Calculated properties

## wurtzite indium nitride (P6_3mc), Na at the In position (Na_{In})
r²SCAN results
remark: this charge state isn't settled
Bader charge of the Na atom in charge state 0: 0.83 e
Bader charge of the Na atom in charge state -1: 0.83 e

## beta-silicon carbide, interstitial Na (Na_{i})
r²SCAN results
Bader charge of the Na atom in charge state +1: 0.73 e

## wurtzite aluminum nitride (P6_3mc), interstitial Na (Na_{i})
r²SCAN results
Bader charge of the Na atom in charge state +1: 0.76 e

## HfZrO4 (HZO) (P2_1), Na at the Zr position (Na_{Zr}), an ordered alloy
r²SCAN results
remark: this charge state isn't settled
Bader charge of the Na atom in charge state +1: 0.87 e

## ZnInGaO4 (indium gallium zinc oxide) (R3m), Na at the In position (Na_{In})
r²SCAN results
Bader charge of the Na atom in charge state 0: 0.86 e
Bader charge of the Na atom in charge state -2: 0.86 e

## rutile germania (P4_2/mnm), interstitial Na (Na_{i})
r²SCAN results
Bader charge of the Na atom in charge state +1: 0.82 e

## YAl3N4 (Cm), Na on Al's site, an ordered alloy, on the 2a site with 4 N neighbours at a mean 1.95 Å
r²SCAN results
Bader charge of the Na atom in charge state 0: 0.81 e
Bader charge of the Na atom in charge state -1: 0.81 e
Bader charge of the Na atom in charge state -2: 0.81 e

## cubic boron arsenide, interstitial Na (Na_{i})
r²SCAN results
Bader charge of the Na atom in charge state +1: 0.76 e